Task: estimate the r2SCAN+rVV10 result for an F atom (bonded to Hf of the surface) of reacted F2 (split into 2 × F (on Hf)) on clean monoclinic HfO<sub>2</sub>(001) surface (at a coverage of 0.95/nm²) (remark: the surface is metastable, as it has a lower form; other products may be lower).
Answer: bond length between adsorbate F and surface Hf 1.94 angstrom and vertical offset Δz from the highest non-H atom of the pre-adsorption surface 0.2 angstrom